Simulation summary

At the r²SCAN level, V4K3CsN8 (P-4m2) shows a formation energy per atom of -0.96 eV/atom.
According to HSE, In12Se3S (R-3m) has a formation energy per atom of -0.21 eV/atom.
At the r²SCAN+SOC level, Zn3Au2Nb (P4/mmm) (remark: doubtful: it includes the strain energy of another functional's geometry) shows a formation energy per atom of -0.18 eV/atom.
At the vdW-DF-C09 level, Pt3Pd5Mo4 (C2) (remark: doubtful: it includes the strain energy of another functional's geometry) shows a formation energy per atom of -0.25 eV/atom.
According to HSE, YSeF (P63/mmc) has a formation energy per atom of -3.07 eV/atom.
At the r²SCAN level, MoTaTi4Zr2Ge4 (I4mm) shows a formation energy per atom of -0.58 eV/atom.
At the TM level, Sn3Ge4 (C2/m) (remark: doubtful: it includes the strain energy of another functional's geometry) shows a formation energy per atom of 0.04 eV/atom.
At the GGA-PBEsol level, BaAl2O4 (P21/m) shows a formation energy per atom of -3.05 eV/atom. Experiment gives BaAl2O4 (P63) a formation enthalpy of -557.88 kcal/mol (298 K).
According to MS-PBEl, Cd2SnGePSb3 (P1) has a formation energy per atom of 0.00 eV/atom.
At the HSE level, Cu6SbAsSe8 (Amm2) (remark: doubtful: it includes the strain energy of another functional's geometry) shows a formation energy per atom of -0.14 eV/atom.
According to PET-OMat-S (machine-learned potential), SnAu4Y (P4/mmm) has a formation energy per atom of -0.51 eV/atom.
According to PET-MAD-S 1.6 (machine-learned potential), BiKSSe (Cm) has a formation energy per atom of -0.94 eV/atom.
According to HSE, YLaSiO5 (Pc) has a formation energy per atom of -3.47 eV/atom.
According to AM05, Zr4Cu6AlGa (Fmm2) (remark: doubtful: it includes the strain energy of another functional's geometry) has a formation energy per atom of -0.26 eV/atom.
At the r²SCAN+SOC level, InRhZrMg (F-43m) shows a formation energy per atom of -0.55 eV/atom.
At the GGA-PBEsol level, Ni5Cu6 (C2/m) shows a formation energy per atom of 0.02 eV/atom.
At the BLYP level, Pb4Se3Te (P21/m) (remark: doubtful: it includes the strain energy of another functional's geometry) shows a formation energy per atom of -0.58 eV/atom.
At the vdW-DF2 level, NiReMn2Y2Si4 (I-4) (remark: doubtful: it includes the strain energy of another functional's geometry) shows a formation energy per atom of -0.45 eV/atom.
According to r²SCAN, InTi4C2P (P-6m2) has a formation energy per atom of -0.99 eV/atom.
According to HSE, SnTiCo2Cu2Se8 (C2/m) has a formation energy per atom of -0.56 eV/atom.
At the WC level, Co6HfGe4 (P-6m2) (remark: doubtful: it includes the strain energy of another functional's geometry) shows a formation energy per atom of -0.30 eV/atom.
At the r²SCAN level, Cs2GeBr4ClI (I4mm) shows a formation energy per atom of -1.39 eV/atom.
According to r²SCAN, TiCoGeSi (Pmn21) has a formation energy per atom of -0.35 eV/atom.
According to r²SCAN, Y6Ga6SeS2 (C2/m) has a formation energy per atom of -1.39 eV/atom.
At the rev-vdW-DF2 level, PtSn2Se6 (C2/m) shows a formation energy per atom of -0.37 eV/atom.
According to PET-MAD-S 1.6 (machine-learned potential), Zn2TiMg (Fm-3m) has a formation energy per atom of -0.13 eV/atom.
At the r²SCAN+D3(BJ)-ATM level, CsKPdH4 (I-4m2) (remark: doubtful: it includes the strain energy of another functional's geometry) shows a formation energy per atom of -0.33 eV/atom.
At the GGA-PBEsol level, Pt6Cu8SnPb (P-1) shows a formation energy per atom of -0.12 eV/atom.
At the rSCAN level, CaAs2 (Pnma) (remark: doubtful: it includes the strain energy of another functional's geometry) shows a formation energy per atom of -0.86 eV/atom.
At the LDA level, hexagonal SnTi3 (remark: doubtful: it includes the strain energy of another functional's geometry) shows a formation energy per atom of -0.33 eV/atom.
At the HSE level, Al2NbSr3O9 (P-3m1) shows a formation energy per atom of -2.90 eV/atom.
According to r²SCAN, In2PdPt2Zr3Mg (Amm2) has a formation energy per atom of -0.83 eV/atom.